CdMgSe2 (No. 26)
functional: DFT (PBEsol)
lowest zone-centre optic mode frequency (negative when imaginary): 33.63 1/cm

ZrSe5 (No. 63), under uniaxial strain of -2.4% in the [001] direction, other dimensions fixed
functional: optPBE-vdW
remark: doubtful
lowest zone-centre optic mode frequency (negative when imaginary): -38.72 1/cm

Ba2PSbO6 (Fm-3m)
functional: SevenNet-l3i5+D3(BJ) (machine-learned potential)
lowest zone-centre optic mode frequency (negative when imaginary): -220.2 1/cm

MoMnFeAl (P4mm)
functional: r2SCAN meta-GGA
lowest zone-centre optic mode frequency (negative when imaginary): 154.1 1/cm

Nb4CN2 (No. 119)
functional: PET-MAD-S 1.6 (machine-learned potential)
lowest zone-centre optic mode frequency (negative when imaginary): 98.13 1/cm

Ta2NbHfN4 (No. 25)
functional: PET-OMat-S (machine-learned potential)
lowest zone-centre optic mode frequency (negative when imaginary): 136.8 1/cm

ZnAl4P4S (No. 160)
functional: DFT (PBEsol)
lowest zone-centre optic mode frequency (negative when imaginary): 60.09 1/cm

FePt2 (No. 71)
functional: HSE06 hybrid DFT
remark: doubtful: it relaxed to a cell whose proportions differ from the given one's by over 8%
lowest zone-centre optic mode frequency (negative when imaginary): 92.00 1/cm

AuBO2 (No. 15)
functional: r²SCAN+D3(BJ)
lowest zone-centre optic mode frequency (negative when imaginary): 85.90 1/cm

ZrTaRu2 (P4/mmm)
functional: PET-OMat-S (machine-learned potential)
lowest zone-centre optic mode frequency (negative when imaginary): 99.38 1/cm

YLu3S8 (P1)
functional: PET-OMat-S (machine-learned potential)
lowest zone-centre optic mode frequency (negative when imaginary): 62.63 1/cm

AlMoSiN (No. 186)
functional: DFT (PBEsol)
lowest zone-centre optic mode frequency (negative when imaginary): 51.88 1/cm
basal-plane ρe-ph at 300 K: 27.73 μΩ-cm
phonon resistivity ρph parallel to c at T = 300 K: 53.23 μΩ-cm
total EPC strength λ: 0.728
electron MFP at 300 K: 3.427 nm